Within rev-vdW-DF2//r2SCAN+rVV10, the reaction Hf(NMe2)4 → C8H23HfN4* + H* (by C-H scission; Hf(NMe2)4 = tetrakis(dimethylamido)hafnium) at a full inhibitor layer of HCOOH (bound by HCOOH → CHO2* + ½ H2; 6.7 per nm²) on bare Cu(111) (1.48 nm² cell) (remark: not checked against measurements; the inhibitors move aside, over an unknown barrier) is found to have an energy change of reaction from isolated reactants to adsorbed products of -1.05 eV.
the reaction chain-C6* → 2 CCC* on Co/Si-terminated CoSi(100) (chain-C6: a chain of bare carbon atoms) was studied in rev-vdW-DF2 (remark: not checked against measurements), where its energy change of the surface reaction, each species adsorbed on its own equals 0.22 eV.
Within optB88-vdW//rev-vdW-DF2, CH3C(O)CC(CH)O* → CH2C(O)CC(CH)O* + H* on Mo(110) (remark: not checked against measurements) is found to have an energy change of the surface reaction, each species adsorbed on its own of 0.07 eV.
the reaction Ir(EtCp)(cod)* → Ir(EtCp)* + cod* on Ir(111) (cod: 1,5-cyclooctadiene) was studied in r2SCAN+rVV10//rev-vdW-DF2 (remark: this method puts whole depositions too far uphill), where its energy change of the surface reaction, each species adsorbed on its own equals -2.54 eV.
Within r2SCAN+rVV10//rev-vdW-DF2, the formation of PtF5* and SiFI3* from PtF6* and SiI3* on the Si-terminated (011) facet of PtSi (unit cell with b < a < c) (remark: this method puts whole depositions too far uphill; a pose with a barely broken bond is lower) is found to have an energy change of the surface reaction, each species adsorbed on its own of -0.89 eV.
The reaction MoCl3* → MoCl2* + Cl* (further dissociation; following MoCl5 → MoCl4* + Cl* and then MoCl4* → MoCl3* + Cl*; the grafted Mo is bonded to four Ru of the surface) on Ru(0001) clean surface (1.01 nm² slab cell) was studied in rev-vdW-DF2//r2SCAN+rVV10 (remark: not checked against measurements; other bonds change too; the initial surface has a lower form), where its reaction energy (negative = exothermic) equals -1.32 eV.
Within HSE06-D3(BJ)//r2SCAN+rVV10, the reaction Cl(g) + H* → HCl(g) (abstraction by a radical) at a surface Ge atom next to Si on Si(001)-2x1:H (2.36 nm² slab cell) (remark: not checked against measurements) is found to have an overall reaction energy, from separated reactants to separated products of -1.38 eV, an energy of reaction from isolated reactants to adsorbed products, before any product desorbs of -1.64 eV and an energy required to desorb the gaseous product of 0.26 eV.
the reaction Cu(C2H4)* → Cu* + C2H4* on Al-terminated θ-CuAl2(001) was studied in r2SCAN+rVV10//rev-vdW-DF2 (remark: this method puts whole depositions too far uphill; the surface itself rearranges), where its energy change of the surface reaction, each species adsorbed on its own equals -0.36 eV.
The reaction [C2H3O2]* + Hf(NMe2)4 → NMe2* + [C2H3O2]Hf(NMe2)3* (Hf(NMe2)4 = tetrakis(dimethylamido)hafnium) at a full inhibitor layer of acetic acid (bound by AcOH + OH* → C2H3O2* + H2O; 4.1 per nm²) on OH-terminated a-MoO3 (4.1 OH/nm²) as a model for molybdenum native oxide (lateral cell area: 1.46 nm²) was studied in rev-vdW-DF2//r2SCAN+rVV10 (remark: not checked against measurements; a structure isn't fully relaxed; one patch of a glass that a learned potential made; the reference layer relaxed to a lower form), where its energy change of reaction from isolated reactants to adsorbed products equals -0.88 eV.
Within optB88-vdW//rev-vdW-DF2, the reaction SiH3N(C(CH3)(NCH3))(CH3)* → Me-amd* + SiH3* on Ni/Si-terminated NiSi(111) (Me-amd: N,N'-dimethylacetamidinate) (remark: not checked against measurements) is found to have an energy change of the surface reaction, each species adsorbed on its own of -0.51 eV.
The reaction O-H* + Mo(PhEt)2 → O-Mo(PhEt)(PhEt·H)* (Mo(PhEt)2 = bis(ethylbenzene)molybdenum) on amorphous Ta2O5 film surface with an areal OH density of 4.7/nm² (lateral cell area: 1.27 nm²) was studied in HSE06-D3(BJ)//r2SCAN+rVV10 (remark: not checked against measurements; one patch of a glass that a learned potential made; the path runs on past a lower product; the slab has a lower form), where its energy change of reaction from isolated reactants to adsorbed products equals -0.93 eV.
Within RPBE//rev-vdW-DF2, the reaction RhCp(CO)2* → Rh(cyclo[CCHCHCHCH])(CO)2* + H* on Al/Rh-terminated RhAl(110) (remark: this method puts whole depositions too far uphill) is found to have an energy change of the surface reaction, each species adsorbed on its own of 0.45 eV.
The reaction N-H* + N-AlCl2* → (N)2AlCl* + HCl (later ligand exchange; following N-H* + AlCl3 → N-AlCl2* + HCl; the grafted Al is bonded to one N and two NH2 of the surface) on AlN(10-10), outermost Al atoms each bonded to one NH2, outermost N atoms each bonded to one H (0.93 nm² slab cell) was studied in rev-vdW-DF2//r2SCAN+rVV10 (remark: not checked against measurements), where its E_rxn to the isolated products, best site sampled equals 2.42 eV.
Within rev-vdW-DF2, Ni(CH2CHCH2)(CH2CCH2)* → Ni(CH2CHCH2)* + CH2CCH2* on Si-terminated NiSi2(111) (remark: this method puts whole depositions too far uphill) is found to have an energy change of the surface reaction, each species adsorbed on its own of -0.61 eV.
Within optB88-vdW//r2SCAN+rVV10, the reaction Ru(EtCp)(dmpd) → C14H19Ru* + H* (by C-H scission; Ru(EtCp)(dmpd) = (2,4-dimethylpentadienyl)(ethylcyclopentadienyl)ruthenium) on clean W(110) surface (lateral cell area: 1.13 nm²) (remark: not checked against measurements) is found to have an energy change of reaction from isolated reactants to adsorbed products of -5.60 eV.
Ti(HCl)(NH)Cl* formation from Ti(NH2)Cl2* on N/Ti-terminated TiN(100) was studied in rev-vdW-DF2 (remark: this method puts whole depositions too far uphill), where its energy change of the surface reaction, each species adsorbed on its own equals 2.49 eV.
Within rev-vdW-DF2//r2SCAN+rVV10, the reaction BCl* → B* + Cl* (decomposition of an adsorbed fragment; the group's Cl moves to a surface Ge atom that is three or more bonds from its site) bridging neighbouring atoms of two dimers in one row (Ge and Ge) on otherwise adsorbate-free Si(001)-(2×1) capped by one monolayer of Ge (2.36 nm² slab cell) (remark: not checked against measurements; the surface rearranged as it relaxed) is found to have a reaction energy (negative = exothermic) of 0.89 eV and a ΔE_rxn, product at the best site found of 0.66 eV.
Within r2SCAN+rVV10//rev-vdW-DF2, the reaction Hacac* → acac* + H* on Al-terminated RuAl(100) (Hacac: acetylacetone (enol), acac: acetylacetonate) (remark: not checked against measurements) is found to have an energy change of the surface reaction, each species adsorbed on its own of 0.21 eV.
Within HSE06-D3(BJ)//r2SCAN+rVV10, the reaction Hf(NMe2)4 → Hf(NMe2)3* + NMe2* (Hf(NMe2)4 = tetrakis(dimethylamido)hafnium) at a full inhibitor layer of 3-hexyne (bound by hexyne + H* → C6H11*; 2.8 per nm²), less one molecule per cell, on Cu2O(100) with 5.6 bridging OH per 100 Å² (model for the native oxide on copper) (lateral cell area: 1.43 nm²) (remark: not checked against measurements; a product has no bond to the surface, and might desorb) is found to have an energy change of reaction from isolated reactants to adsorbed products of -0.62 eV.
Within RPBE//rev-vdW-DF2, the MoSi2(10-11) surface reaction SiH2Br2* → SiH2Br* + Br* (hexagonal crystal structure, Si-terminated slab) (remark: not checked against measurements; the surface itself rearranges) is found to have an energy change of the surface reaction, each species adsorbed on its own of -0.49 eV.
H2O* → OH* + H* on Rh(111) already carrying 7.0 × 10¹⁴ Cl adatoms/cm² (simulation cell of 1.01 nm² in the surface plane) was studied in rev-vdW-DF2 (remark: not checked against measurements), where its energy change of the surface reaction, each species adsorbed on its own equals 0.99 eV.
The reaction HfCpCl3 → Hf(C5H5)Cl2* + Cl* (HfCpCl3 = trichloro(cyclopentadienyl)hafnium) on hydroxylated monoclinic ZrO2(-111) with 4.5 bridging OH nm⁻² (lateral cell area: 1.33 nm²) was studied in optB88-vdW//r2SCAN+rVV10 (remark: not checked against measurements), where its energy change of reaction from isolated reactants to adsorbed products equals -2.90 eV.
Within RPBE//rev-vdW-DF2, the bond-breaking step that turns adsorbed CH2OH into adsorbed HCHO plus hydrogen adatom on Hf/N-terminated HfN(100) (remark: not checked against measurements; the program warned about an electronic state) is found to have an energy change of the surface reaction, each species adsorbed on its own of -0.97 eV.
Within r2SCAN+rVV10//rev-vdW-DF2, the reaction H2* → 2 H* on Si-terminated CoSi2(111) precovered with 2.0 Co(Cp) per nm² (1.49 nm² cell) (remark: not checked against measurements) is found to have an energy change of the surface reaction, each species adsorbed on its own of -0.74 eV.
Within r2SCAN+rVV10, the reaction [C4H9S]* + MoO2Cl2 → Cl* + [C4H9S]MoO2Cl at a full inhibitor layer of butanethiol (bound by BuSH + OH* → C4H9S* + H2O; 2.7 per nm²) on amorphous TiO2 with 4.1 OH per nm² (1.46 nm² cell) (remark: not checked against measurements; one patch of a glass that a learned potential made) is found to have an energy of the separated products relative to the separated reactants of 0.10 eV.
Within r2SCAN+rVV10//rev-vdW-DF2, the reaction Sc(Me-amd)(Cp)* → Sc(Cp)* + Me-amd* on Al/Sc-terminated Al3Sc(111) (Me-amd: N,N'-dimethylacetamidinate) (remark: this method puts whole depositions too far uphill) is found to have an energy change of the surface reaction, each species adsorbed on its own of 0.53 eV.
Within RPBE//rev-vdW-DF2, the reaction Mo(NH)Cl* → Mo(HCl)N* on Mo/N-terminated β-Mo2N(001) (remark: this method puts whole depositions too far uphill) is found to have an energy change of the surface reaction, each species adsorbed on its own of 2.29 eV.
the reaction SiH2I2* → SiHI2* + H* on Si-terminated IrSi(011) (axes b < a < c) was studied in r2SCAN+rVV10//rev-vdW-DF2 (remark: not checked against measurements), where its energy change of the surface reaction, each species adsorbed on its own equals -2.06 eV.
Within r2SCAN+rVV10//rev-vdW-DF2, the reaction Al(C2H5)2(Cp)* → Al(C2H5)(Cp)* + C2H5* on Al/Ir-terminated IrAl(110) (remark: this method puts whole depositions too far uphill) is found to have an energy change of the surface reaction, each species adsorbed on its own of -0.28 eV.
Within r2SCAN+rVV10//rev-vdW-DF2, the reaction Al(Me-amd)Cl* → Al(Me-amd)* + Cl* on Al/Ni-terminated NiAl(110) (Me-amd: N,N'-dimethylacetamidinate) (remark: this method puts whole depositions too far uphill) is found to have an energy change of the surface reaction, each species adsorbed on its own of 0.46 eV.
Within HSE06-D3(BJ)//r2SCAN+rVV10 with a ωB97M-V cluster correction, the reaction GeH3* + H* → GeH2* + H2(g) (elimination from an adsorbed fragment; the group's H leaves with the other site's H) at neighbouring atoms of two dimers in one row (Ge-GeH3 and Ge-H) on otherwise H-terminated Ge(001)-(2×1) (2.56 nm² slab cell) (remark: not checked against measurements) is found to have a reaction energy including product desorption of 1.06 eV and an E_rxn, adsorbed final state, no desorption of 2.29 eV.
The reaction Si-CH3 + H2O → Si-OH + CH4 of one molecule with one Si-CH3 bond in carbon-doped oxide (SiCOH) with one CH3 for every three Si (amorphous Si30C10O55H30 model) (single site chosen for a low-energy product: bond length 1.83 Å, Si under attack with 3 O and 1 C neighbors, departing C with 3 H and 1 Si neighbors and angles to the bond of 109°, 112° and 113°) was studied in r2SCAN on r2SCAN+rVV10 geometries (remark: the same calculation in r2SCAN+rVV10 missed its lab check on reaction energies; the glass is a bond-switching model), where its E_products − E_reactants (free molecule and empty glass as reactants, byproduct removed to the gas phase) equals -1.52 eV.